Simulation summary

- ordered AgBr0.25Cl0.75 in Amm2: M05-2X calculated energy band gap 5.2 eV
- AgTlSe in Pnma: r2SCAN meta-GGA (remark: without LO-TO splitting) maximum zone-center phonon frequency (no LO-TO splitting) 155 cm-1
- HgZn3S2Se2 in Pm, uniaxially strained by +3% along [100]: HSE06 hybrid DFT (remark: without LO-TO splitting) maximum zone-center phonon frequency (no LO-TO splitting) 309 cm-1
- FeCuZn6 in P4/mmm: PBEsol+SOC (remark: not the ground state) density of states within about 0.2 eV of the Fermi energy 0.499 states/eV per atom, maximum site-projected spin moment 2.009 Bohr magnetons, maximum magnitude of the site-projected orbital moment 0.067 Bohr magnetons
- iron monosilicide in P6/mmm: DFT-LDA (remark: doubtful) spin polarization near the Fermi level -62.96 %
- Be3Cd2Zn2Se7 in R3m: PET-OMAD-S (machine-learned potential) (remark: without LO-TO splitting) maximum zone-center phonon frequency (no LO-TO splitting) 537 cm-1
- NbFePtPd in I-4m2, in the VFePtPd lattice: LDA (VWN) calculated energy band gap 0.0 eV
- ZnBiS2I in C2/m: HSE06 hybrid DFT volume 25 A^3/atom